compound  space group  case  functional  remark  result  experimental value
Ta5Mo  No. 12  (100) slab, d_slab = 9.8 Å  r2SCAN+SOC  -  work function 3.79 eV  -
Hg2Zn5S6Se  No. 1  neutral Hg vacancy (VHg) (next to 4 S), 28-atom simulation cell, with respect to the elemental phases  PET-OMat-S (machine-learned potential)  -  formation energy 2.35 eV  -
Ta2WMoC4  P3m1  (11-20) surface, 5.9 Å film  SG4  doubtful: it includes the strain energy of another functional's geometry  surface energy 3.45 J/m2  -
Ca2Au3InGa4  No. 115  Al substituting for In (AlIn), 1 of 4 replaced  HSE06  -  substitution energy -0.21 eV  -
NbAlCo2  No. 119  -  PBEsol+DMFT  -  computed band gap 0.00 eV  -
Cd2SPo  No. 122  (110) slab, d_slab = 4.4 Å  MS0  -  electron affinity 3.48 eV  -
Y2ScRh3  No. 123  Mg substituting for Sc (MgSc), 1 of 4 replaced  r²SCAN  -  density of states within about 0.4 eV of the Fermi level 0.403 states/eV per atom  -
DyNi2Ge2  No. 139  -  PBEsol  -  lattice constant a 4.026 Å; lattice constant c 9.665 Å; density 9.012 g/cm³; mean distance to the nearest neighbour 2.484 Å; shortest distance between two atoms 2.327 Å  a = 4.035, c = 9.758 Å (CeAl2Ga2 type)